DFT results

α-cristobalite SiO₂(101) slab with 4.9 single Si–OH groups per square nanometer of surface, reaction O-SiI3* + H2O → O-SiI2(OH)* + HI (co-reactant's ligand exchange; following O-H* + SiI4 → O-SiI3* + HI; the grafted Si is bonded to one O of the surface), 1.63 nm² supercell by r²SCAN+rVV10 → TS bond length of the new Si-O bond 1.75 angstrom, TS bond length of the new H-O bond 1.32 angstrom, TS bond length of the new H-I bond 2.27 angstrom, interatomic O-H distance at the TS for the shorter of two bonds that break 1.01 angstrom, transition-state O-H bond length, longer of the two bonds broken 1.11 angstrom, saddle-point distance R(Si···I) of the bond broken in the reaction 3.26 angstrom